DFT results

Compound & Space group & System & Theory & Remark & Energy of formation [eV] \\
\hline
HfRh2Zn & P4/mmm & neutral Hf vacancy, 32-atom cell, from the pure elements & r²SCAN+D3(BJ)+SOC & doubtful: it includes the strain energy of another functional's geometry & 4.34 \\
tetragonal Ti₂NbGe₂ & P4/mbm, #127 & neutral Nb vacancy, 40-atom supercell, elemental reference states & MACE-MPA-0 (machine-learned potential) & - & 2.60 \\
tetragonal MnRu₂As & P4/mmm, #123 & neutral H interstitial, 32-atom supercell, elemental reference states & r²SCAN & - & 0.63 \\
Cd3ZnSe4 & P-43m & neutral Zn interstitial, 32-atom cell, from the pure elements & vdW-DF-cx & doubtful: it includes the strain energy of another functional's geometry & 1.63 \\